Computed values

DFT-PBEsol predicts that GeTeS4 (Cmmm) has a ΔEf of 0.10 eV atom⁻¹.
WC predicts that CoAg2Cu (Pmm2) (at 9 GPa) has a magnetic moment per atom of 0.39 μ_B/atom.